{"compound": "InVSi2S2", "space_group": "P4mm, No. 99", "method": "PBEsol", "net moment [μB/atom]": 0.11}